Computed values

compound & symmetry & experiment & method & result \\
\hline
tetragonal ordered Mg₀.₅Zn₀.₅SiSb₂ & I-4 & - & r2SCAN & density 4.56 g/cm³; energy above competing phases 85 meV/atom; cohesive energy 2.89 eV/atom \\
cubic NaWO₃ & Pm-3m & - & r2SCAN & density 7.27 g/cm³; energy above competing phases 4 meV/atom; cohesive energy 5.80 eV/atom; states at Fermi level 0.19 per eV per atom \\
rhombohedral Ti₁₅MoS₃₂ & R-3m & - & r2SCAN & density 3.23 g/cm³; energy above competing phases 41 meV/atom; cohesive energy 4.97 eV/atom \\
orthorhombic CdAlSbS & Pca2₁ & - & r2SCAN+rVV10 & density 4.56 g/cm³; energy above competing phases 47 meV/atom; cohesive energy 3.27 eV/atom \\
BiPd2SbS2 & P21 & - & r2SCAN+rVV10 & density 8.20 g/cm³; energy above competing phases 23 meV/atom; cohesive energy 3.83 eV/atom; states at Fermi level 0.36 per eV per atom \\
triclinic Zn₇Ta₈VO₂₈ & P1 & - & r2SCAN & density 7.28 g/cm³; energy above competing phases 30 meV/atom; cohesive energy 6.19 eV/atom \\
monoclinic CaCo₃(P₂O₇)₂ & P2₁/c & - & r2SCAN+U & density 3.78 g/cm³; energy above competing phases -1 meV/atom \\
rhombohedral Ba₃Bi₂O₈ & R-3m & - & r2SCAN & density 6.59 g/cm³; energy above competing phases 99 meV/atom; cohesive energy 4.49 eV/atom \\
monoclinic GaMoO₃ & C2/c & - & r2SCAN+U & density 5.46 g/cm³; energy above competing phases 92 meV/atom \\
monoclinic LaCu₆ & - & - & r2SCAN & density 8.29 g/cm³; energy above competing phases 9 meV/atom; cohesive energy 4.01 eV/atom; states at Fermi level 0.42 per eV per atom \\
orthorhombic CaSn & Cmcm & - & r2SCAN & density 4.35 g/cm³; energy above competing phases -44 meV/atom; cohesive energy 3.42 eV/atom; states at Fermi level 0.41 per eV per atom \\
tetragonal Zn₂SiSe₄ & I-42m & - & r2SCAN & density 4.70 g/cm³; energy above competing phases 10 meV/atom; cohesive energy 3.23 eV/atom \\
orthorhombic Ho₃Ru₂Ge₃ & Cmcm & - & r2SCAN & density 9.65 g/cm³; energy above competing phases 12 meV/atom; states at Fermi level 0.37 per eV per atom \\
Lu3TlC & Pm-3m & - & r2SCAN & density 11.49 g/cm³; energy above competing phases -176 meV/atom; cohesive energy 5.18 eV/atom; states at Fermi level 0.05 per eV per atom \\
orthorhombic ScPtSi & Pnma & - & r2SCAN & density 8.95 g/cm³; energy above competing phases -56 meV/atom; cohesive energy 6.06 eV/atom; states at Fermi level 0.36 per eV per atom \\
triclinic La₄Au₄O₁₁(OH) & P1 & - & r2SCAN & density 8.33 g/cm³; cohesive energy 5.12 eV/atom \\
Ge & - & density = 5.33 g/cm³ (300 K, intrinsic), cohesive energy = 372 kJ/mol (0 K) & r2SCAN & density 5.28 g/cm³; energy above competing phases 1 meV/atom; cohesive energy 3.88 eV/atom \\
orthorhombic Ca₂Rh₂As & Fdd2 & - & r2SCAN & density 5.77 g/cm³; energy above competing phases 42 meV/atom; cohesive energy 4.41 eV/atom; states at Fermi level 0.32 per eV per atom \\
tetragonal ordered Mg₀.₅Cd₀.₅Se & P-4m2 & - & r2SCAN & density 4.44 g/cm³; energy above competing phases 5 meV/atom; cohesive energy 3.07 eV/atom \\
monoclinic SrCa₃Cu & P2₁/m & - & r2SCAN & density 2.32 g/cm³; energy above competing phases 50 meV/atom; cohesive energy 2.39 eV/atom; states at Fermi level 0.93 per eV per atom \\
rhombohedral LuGa(BO₃)₂ & R-3 & - & r2SCAN & density 6.11 g/cm³; energy above competing phases 4 meV/atom; cohesive energy 6.49 eV/atom \\
tetragonal Ca₂AlO₄ & I4/mmm & - & r2SCAN+rVV10 & density 3.57 g/cm³; energy above competing phases 81 meV/atom; cohesive energy 5.82 eV/atom; states at Fermi level 0.41 per eV per atom \\
monoclinic Cu₃Ga₃Te₄Se₂ & C2 & - & r2SCAN & density 5.82 g/cm³; energy above competing phases 17 meV/atom; cohesive energy 3.26 eV/atom \\
theta-CuAl2 & I4/mcm & density = 4.27 g/cm³ (θ) & revTPSS & density 4.51 g/cm³; states at Fermi level 0.34 per eV per atom \\